- Ti2ReB2 in P4/mbm: DFT-PBEsol formation energy -0.9 eV/atom
- RhNiPr$_2$O$_6$ in P2$_1$/c: r2SCAN+U formation energy -2.4 eV/atom
- lanthanum copper oxysulfide in P4/nmm: DFT (r2SCAN) formation energy -2.3 eV/atom
- Sn$_2$ScLi in Cmcm: DFT (r2SCAN) formation energy -0.3 eV/atom
- Au2TiAl in Fm-3m: DFT (r2SCAN) formation energy -0.5 eV/atom
- TiSc$_2$N$_3$ in C2/m: DFT (r2SCAN) formation energy -2.1 eV/atom
- Ga$_3$Co$_2$Ti$_3$ in P$\bar{6}$2m: DFT (r2SCAN) formation energy -0.5 eV/atom
- ZrSrTeO$_6$ in P312: DFT (r2SCAN) formation energy -2.6 eV/atom
- Sr$_4$GeBr$_4$ in C2/m: DFT (r2SCAN) formation energy -1.9 eV/atom
- ThNi5Ge2 in Immm, no spin: DFT (r2SCAN) formation energy -0.4 eV/atom
- C2H7NS in Cc: r2SCAN+rVV10 formation energy -0.2 eV/atom
- monoclinic CoBa$_2$Si$_2$O$_7$: r2SCAN+U formation energy -3.0 eV/atom